Compound; Space group; Case; Theory; HSE06 conduction band offset relative to CdTe for the most stable surface [eV]; HSE06 hole injection barrier from CdTe at the lowest-energy surface [eV]; Minimum band offset relative to CdTe (HSE06) [eV]
rhombohedral Na₂TeBr₆ (0001); R-3; against: CdTe; band alignment (HSE06, as a correction to r2SCAN+rVV10); -0.13; 1.72; -0.13
TlPbPO4; Pnma; (001) surface, against: CdTe; band alignment (HSE06, as a correction to r2SCAN+rVV10); 2.55; 0.5; 0.50